Simulation summary

Q: What does HSE03 give for Nb2CSi (space group Imm2) (on the lattice of W2CSi)?
A: The calculated band gap is 0.00 eV.

Task: estimate the LDA result for Na2InGaH4 (space group Amm2).
Answer: calculated band gap 0.95 eV

Task: estimate the HISS result for In3Al2N3As2 (space group R3m) (pressurized to 1.5 GPa).
Answer: calculated band gap 0.00 eV

Q: What does HSE06 give for InAl3BAs5 (space group R3m)?
A: The calculated band gap is 0.22 eV.